Calculated properties

BeAlBS4 in Pnma, No. 62 / r²SCANh / formation energy per atom: -0.93 eV per atom
In3Sb2As in I-4m2 / HSE / calculated bandgap energy: 0.20 eV
Na4Cu3MnO10(O2) in P1 / r²SCAN / D_calc: 3.04 g/cm3 / cohesive energy: 3.76 eV per atom / Fermi-level density of states: 0.24 per eV per atom
Ba3Ir(CN)3 in P63/m / r²SCAN / calculated bandgap energy: 0.69 eV
Sc2Ti5B6N4 in R-3m, No. 166 / GGA-PBE / D_calc: 4.67 g/cm3 / ΔE vs. competing phases: 15 meV per atom / cohesive energy: 6.89 eV per atom / Fermi-level density of states: 0.20 per eV per atom
CoNi2 in Immm / r²SCAN / volume per atom: 10.6 Å³ per atom
Be10O7N2 in R3m / GGA-PBE / formation energy per atom: -2.27 eV per atom
LaFeO4 in I41/amd / r²SCAN+U / volume per atom: 15.0 Å³ per atom
LiLaSnP2 in P21/m, No. 11 / r²SCAN / ΔE vs. competing phases: 126 meV per atom / cohesive energy: 3.96 eV per atom / Fermi-level density of states: 0.02 per eV per atom
NiAuPbSn in P3m1, No. 156 / r²SCAN / formation energy per atom: -0.08 eV per atom
Li2BaGeS4 in I-42m, No. 121 / r²SCANh / calculated smallest direct gap: 3.23 eV / D_calc: 3.24 g/cm3 / ΔE vs. competing phases: -24 meV per atom [observed: band gap = 3.66 eV (tetragonal), density = 3.303 g/cm³ (tetragonal, calculated from X-ray cell)]
LaMnGa2Al in I-4m2, No. 119 / r²SCAN / net magnetization: 0.77 μ_B/atom
TaVGeC in P63mc / GGA-PBE / net magnetization: 0.00 μ_B/atom
Ra2BiCuSe4 in Cmc21, No. 36 / HSE / calculated smallest direct gap: 1.95 eV
Pb6SiO8 in F-43m / r²SCAN / calculated bandgap energy: 2.61 eV
BaB2O3F2 in P63cm, No. 185 / r²SCAN / D_calc: 4.67 g/cm3 / ΔE vs. competing phases: 16 meV per atom / cohesive energy: 6.24 eV per atom